r2SCAN+rVV10 gives In$_{2}$Ge$_{2}$Te$_{5}$ in P1, no. 1 a computed band-gap energy of 0.80 eV.
r²SCAN gives SrTiNb$_{2}$N$_{5}$ in Cmcm, no. 63 a mass density of 5.45 g/cc, a formation energy ΔE$_{cp}$ relative to the most competing phases of 20 meV per atom, a cohesive energy E$_{c}$ of 6.15 eV/atom and a DOS(E$_{F}$) of 0.22 per eV per atom.
r²SCAN gives Mo$_{3}$GeSi$_{5}$ in P$\bar{4}$m2, no. 115 a net spin moment of 0.00 μB per atom.
r²SCAN predicts that the (010) face of CuSbSe$_{2}$ in Cmc2$_{1}$, no. 36 has an E$_{surf}$ of 0.14 J/m².